Computed values

ilmenite cadmium metastannate(0001) surface, film thickness 5.0 Å | PBE+D3 | conduction band minimum below the vacuum level 4.15 eV
NbBiS₂Se₂ (space group Pm), freestanding sheet, 1 monolayer | r2SCAN+rVV10 (remark: doubtful) | conduction band minimum below the vacuum level 5.32 eV
NbTaLi₂O₆(11-20) surface (space group R-3), film thickness 7.8 Å | HSE06@PBE | conduction band minimum below the vacuum level 3.50 eV
Si₅GeP₆, freestanding sheet | PBEsol+D3 (remark: doubtful: the result may have an error that comes from the set-up or the analysis) | conduction band minimum below the vacuum level 3.91 eV
arsenopyrite iron arsenide sulfide(010) surface, film thickness 11.2 Å | LDA (remark: doubtful) | conduction band minimum below the vacuum level 4.92 eV
ZnMg₂O₃(11-20) surface (space group P-3m1), film thickness 6.0 Å | HSE06 | conduction band minimum below the vacuum level 2.80 eV
As2Se3 (space group C2/m), sheet, 2 layers | LDA | conduction band minimum below the vacuum level 4.73 eV
rucklidgeite (Bi₂PbTe₄) (space group R-3m), freestanding sheet, 1 monolayer | LDA | conduction band minimum below the vacuum level 4.59 eV
CaFI(11-20) surface (space group P6₃/mmc), film thickness 8.3 Å | LDA | conduction band minimum below the vacuum level 1.92 eV
SnPtS4 (space group P2/m), sheet, 2 layers | PBE0@PBE | conduction band minimum below the vacuum level 4.35 eV
SnCs₂Br₂I₄(110) surface (space group Imm2), film thickness 13.7 Å | HSE06@PBE | conduction band minimum below the vacuum level 4.96 eV
tetragonal silver indium disulfide(110) surface, film thickness 4.1 Å | HSE06@PBE | conduction band minimum below the vacuum level 3.78 eV
SrMg2Bi2 (space group P-3m1), (11-20) surface, 4.8 Å film | HSE06@PBE | conduction band minimum below the vacuum level 2.97 eV
BiLiMg(110) surface (space group F-43m), film thickness 4.6 Å | PBE (remark: doubtful: the cells may differ in a second way, such as a distortion that only some of them made, so their differences needn't come from the stated change) | conduction band minimum below the vacuum level 3.12 eV
gallium monosulfide (GaS), freestanding sheet | LDA | conduction band minimum below the vacuum level 4.22 eV
Tl2O (space group R-3m), sheet, 2 layers | rVV10 | conduction band minimum below the vacuum level 4.00 eV
dibismuth tritelluride (Bi₂Te₃) (space group R-3m), freestanding sheet, 1 monolayer | LDA | conduction band minimum below the vacuum level 4.64 eV; vs expt.: Bi2Te3 (R-3m): electron affinity = 5.2 eV
vanadyl molybdate (VMoO₅) (space group P4/n), freestanding sheet, 2 ML | r2SCAN+D3(BJ) | conduction band minimum below the vacuum level 5.76 eV
SnGeSiN₄(010) surface (space group P2₁/m), film thickness 7.8 Å | r2SCAN+D3(BJ) | conduction band minimum below the vacuum level 5.38 eV
ferroelectric orthorhombic zirconium(IV) oxide(100) surface, film thickness 5.3 Å | PBE (remark: doubtful: the cells may differ in a second way, such as a distortion that only some of them made, so their differences needn't come from the stated change) | conduction band minimum below the vacuum level 3.52 eV; vs expt.: ZrO2 (phase not stated): electron affinity = 2.5 eV
ZnCd₂SeTe₂(010) surface (space group Imm2), film thickness 4.3 Å | PBE | conduction band minimum below the vacuum level 3.33 eV
Ge₃C(11-20) surface (space group P3m1), film thickness 3.6 Å | LDA | conduction band minimum below the vacuum level 4.42 eV
rutile HfO2 (space group P42/mnm), (001) surface, 4.8 Å film | PBEsol | conduction band minimum below the vacuum level 2.17 eV; vs expt.: HfO2 (phase not stated): electron affinity = 2.5 eV
ZnMgI₄ (space group P2/m), freestanding sheet, 2 ML | vdW-DF-C09 | conduction band minimum below the vacuum level 4.12 eV
bismuth oxyselenide (Bi₂O₂Se) (space group I4/mmm), (101)-oriented surface, film thickness 7.4 Å | PBE+D3(BJ) | conduction band minimum below the vacuum level 2.91 eV
rock salt yttrium(III) nitride(110) surface, film thickness 10.3 Å | SCAN | conduction band minimum below the vacuum level 2.05 eV
CdZnO2 (space group R3m), (11-20) surface, 10.1 Å film | PBEsol | conduction band minimum below the vacuum level 5.06 eV
BiSnSbTe₄ (space group R3m), freestanding sheet, 2 ML | HSE06 (remark: doubtful) | conduction band minimum below the vacuum level 4.27 eV
BaSeS(010) surface (space group Cc), film thickness 7.4 Å | r²SCAN | conduction band minimum below the vacuum level 2.58 eV
CsCl-type CsI (space group Pm-3m), (110) surface, 9.6 Å film | RPBE+D3(BJ) | conduction band minimum below the vacuum level 1.31 eV; vs expt.: CsI (Pm-3m): electron affinity = 0.1 eV
Pb₂OFCl(110) surface (space group Cmme), film thickness 10.6 Å | PBE | conduction band minimum below the vacuum level 2.93 eV
sodium zinc antimonide (NaZnSb) (space group P4/nmm), (100)-oriented surface, film thickness 4.4 Å | LDA | conduction band minimum below the vacuum level 2.75 eV